| compound | symmetry | theory | density of states within about 0.2 eV of the Fermi level [states/eV per atom] |
|---|---|---|---|
| Ta2SiC | P6_3/mmc | OFR2 | 0.322 |